At the LDA+U level, TaVO4 (space group Cmmm) (remark: not the ground state) shows a largest local spin magnetic moment μ_spin of 1.792 μ_B.